DFT results

SbScSeTe$_{2}$ (R3m) / LDA (remark: doubtful) / density of electronic states g(E) within roughly 0.2 eV on either side of the Fermi level: 0.020 states/eV per atom
HfMo$_{2}$W$_{2}$Zr (Imm2) / MS2 / density of electronic states g(E) within roughly 0.2 eV on either side of the Fermi level: 0.477 states/eV per atom
FePt3B2 (Fmm2) / PBE / density of electronic states g(E) within roughly 0.2 eV on either side of the Fermi level: 0.708 states/eV per atom / spin polarization around the Fermi energy: -43.66 % / max. atomic spin moment m$_{s}$: 2.571 Bohr magnetons
hexagonal dichromium nitride / r2SCAN / density of electronic states g(E) within roughly 0.2 eV on either side of the Fermi level: 0.977 states/eV per atom
B2 CoFe (Pm$\bar{3}$m) / PBE / density of electronic states g(E) within roughly 0.2 eV on either side of the Fermi level: 0.689 states/eV per atom / ⟨v$_{F}$⟩: 3.995 10⁵ m/s / spin polarization around the Fermi energy: -55.17 % / max. atomic spin moment m$_{s}$: 2.788 Bohr magnetons [lab value: ordered moment 2.9 μB (for Fe, ordered alloy, neutron diffraction and magnetometer)]
ZrNiGe2 (Pmn21), +2% biaxial strain in the (010) plane / PBEsol / density of electronic states g(E) within roughly 0.2 eV on either side of the Fermi level: 0.412 states/eV per atom / E$_{strain}$: 7.891 meV/atom / average in-plane stress (tensile positive): 3.978 GPa
Co$_{2}$FeNi (P4/mmm) / vdW-DF-C09 / density of electronic states g(E) within roughly 0.2 eV on either side of the Fermi level: 0.963 states/eV per atom / ⟨v$_{F}$⟩: 3.207 10⁵ m/s / spin polarization around the Fermi energy: -60.81 % / max. atomic spin moment m$_{s}$: 2.688 Bohr magnetons
zinc blende indium bismuthide / PBE (remark: doubtful) / density of electronic states g(E) within roughly 0.2 eV on either side of the Fermi level: 0.089 states/eV per atom
CoFe$_{6}$Mo (P$\bar{6}$m2) / vdW-DF-cx / density of electronic states g(E) within roughly 0.2 eV on either side of the Fermi level: 1.176 states/eV per atom
Ba$_{2}$IrO$_{4}$ (I4/mmm), +3% axial strain in the [100] direction / LDA / density of electronic states g(E) within roughly 0.2 eV on either side of the Fermi level: 0.492 states/eV per atom / E$_{strain}$: 6.614 meV/atom / uniaxial stress (tension positive): 4.681 GPa
Si$_{4}$TiZr (F222), +2.4% biaxial (001) strain at constant perpendicular cell length / LDA / density of electronic states g(E) within roughly 0.2 eV on either side of the Fermi level: 0.360 states/eV per atom / average in-plane stress (tensile positive): 7.363 GPa
CdCuO$_{2}$ (R3m) / PBE / density of electronic states g(E) within roughly 0.2 eV on either side of the Fermi level: 0.811 states/eV per atom / ⟨v$_{F}$⟩: 1.810 10⁵ m/s / spin polarization around the Fermi energy: -33.54 % / max. atomic spin moment m$_{s}$: 0.286 Bohr magnetons
WAg (Cmmm) / PBEsol / density of electronic states g(E) within roughly 0.2 eV on either side of the Fermi level: 0.696 states/eV per atom / ⟨v$_{F}$⟩: 5.576 10⁵ m/s
Cd$_{3}$PSb (Pmm2), +1% (001) biaxial strain / r2SCAN / density of electronic states g(E) within roughly 0.2 eV on either side of the Fermi level: 0.156 states/eV per atom
IrPtS$_{2}$Te$_{2}$ (Cm) / PBE+D3(BJ) / density of electronic states g(E) within roughly 0.2 eV on either side of the Fermi level: 0.283 states/eV per atom
Nb$_{2}$Se$_{6}$Ta (C2/m), +3% (001) biaxial strain / PBEsol / density of electronic states g(E) within roughly 0.2 eV on either side of the Fermi level: 0.513 states/eV per atom
MnNiSe$_{2}$ (P$\bar{3}$m1) / PBEsol / density of electronic states g(E) within roughly 0.2 eV on either side of the Fermi level: 0.472 states/eV per atom / ⟨v$_{F}$⟩: 3.667 10⁵ m/s / spin polarization around the Fermi energy: 29.57 % / max. atomic spin moment m$_{s}$: 3.457 Bohr magnetons
CGe$_{2}$Si$_{3}$ (P3m1) / GFN1-xTB (tight binding) / density of electronic states g(E) within roughly 0.2 eV on either side of the Fermi level: 0.073 states/eV per atom
VCoNiSi6 (I4mm), +3% biaxial strain in the (001) plane / PBE / density of electronic states g(E) within roughly 0.2 eV on either side of the Fermi level: 0.387 states/eV per atom / E$_{strain}$: 14.46 meV/atom / average in-plane stress (tensile positive): 5.256 GPa
sodium antimonide (Na$_{3}$Sb) (Pmm2), under uniaxial strain of +2.4% in the [010] direction, other dimensions fixed / r2SCAN (remark: doubtful) / density of electronic states g(E) within roughly 0.2 eV on either side of the Fermi level: 0.208 states/eV per atom / ⟨v$_{F}$⟩: 7.035 10⁵ m/s / E$_{strain}$: 2.931 meV/atom
B$_{4}$MoNb (Pmmm) / PBEsol / density of electronic states g(E) within roughly 0.2 eV on either side of the Fermi level: 0.406 states/eV per atom
A15 vanadium-gallium / PBEsol / density of electronic states g(E) within roughly 0.2 eV on either side of the Fermi level: 1.854 states/eV per atom
Cu$_{2}$Zn (I4/mmm) / PBE / density of electronic states g(E) within roughly 0.2 eV on either side of the Fermi level: 0.299 states/eV per atom / ⟨v$_{F}$⟩: 10.88 10⁵ m/s
GaGe$_{2}$ScTe$_{5}$ (P3m1), at the lattice parameters of ScGe$_{2}$SbTe$_{5}$ / PBE / density of electronic states g(E) within roughly 0.2 eV on either side of the Fermi level: 0.369 states/eV per atom